Computed values

According to PBEsol, NbVB4 in No. 71 has an average distance between V and its 12 nearest neighbours of 2.361 angstrom.